Simulation summary

With HSE06-D3(BJ)//r2SCAN+rVV10 with a CCSD(T) cluster correction, we obtain for the reaction O-InEt2* + NH3 → O-InEt(NH2)* + C2H6 (co-reactant's ligand exchange; following O-H* + InEt3 → O-InEt2* + C2H6; the grafted In is bonded to one O and one OH of the surface) on α-cristobalite SiO2(101) with 4.9 single silanols per nm² (1.63 nm² cell) (remark: r2SCAN+rVV10 missed its lab check on barriers; a lower path may exist) an E_a (from the adsorbed state) of 1.36 eV, an energy of the transition state with respect to the infinitely separated reactants of 0.54 eV and a back-reaction barrier from the surface-bound products of 1.38 eV.